Computed values

compound & space group & system & method & remark & result \\
\hline
monoclinic CdGeO$_{2}$ & Cm & - & rev-vdW-DF2 & doubtful: it relaxed to a cell whose proportions differ from the given one's by over 8% & E$_{form}$ -1.2 eV/atom \\
triclinic Ga$_{3}$In$_{3}$P$_{2}$Sb$_{3}$As & P1 & - & HSE & - & calculated bandgap 0.5 eV \\
Ti3Mo5 & Cmmm & - & GGA-PBEsol & - & electronic DOS in a window of about ±0.2 eV centered on the Fermi energy 1.291 states/eV per atom \\
cubic ordered Ba$_{0.25}$Ca$_{0.75}$O & Pm$\bar{3}$m & - & PBEsol+D3 & - & V/N 16 Å³/atom \\
monoclinic BeCd$_{5}$S$_{3}$Te$_{3}$ & Cm & (001) biaxial strain, ε = -1.2% & HSE & - & calculated smallest valence-to-conduction band gap at the same k-point 1.638 eV \\
Ga3AlPAs3 & P3m1 & -1% biaxial strain in the (10-10) plane & B3PW91 & - & calculated bandgap 2.0 eV \\
MgZn4SSe4 & R3m & +0.75% biaxial strain in the (10-10) plane & r²SCAN & - & calculated smallest valence-to-conduction band gap at the same k-point 1.948 eV \\
monoclinic Cu$_{2}$USr$_{2}$S$_{5}$ & C2/m & uniaxial [001] strain of +1% & r²SCAN & - & magnetic moment 0.2 μ_B/atom \\
hexagonal Ni$_{3}$PtSi$_{2}$ & P$\bar{6}$m2 & external pressure of 4.5 GPa & TM & - & V/N 12 Å³/atom \\
monoclinic InAgCdMgS$_{4}$ & Cm & - & GGA-PBEsol & - & onset energy of strong light absorption (abs. coeff. 10/μm) 2.823 eV; R at 589 nm 21.09 %; real refractive index (589 nm) 2.668; extinction coefficient at 589 nm 0.264; real refractive index (193 nm) 2.308; extinction coefficient at 193 nm 1.647 \\
rhombohedral Ga$_{3}$Ni$_{4}$Mg & R$\bar{3}$m & external pressure of 8 GPa & GGA-PBEsol & - & electronic DOS in a window of about ±0.2 eV centered on the Fermi energy 0.427 states/eV per atom \\
monoclinic C$_{6}$HI$_{2}$N$_{3}$O$_{6}$ & C2 & - & r2SCAN+D3(BJ) & - & calculated smallest valence-to-conduction band gap at the same k-point 2.205 eV \\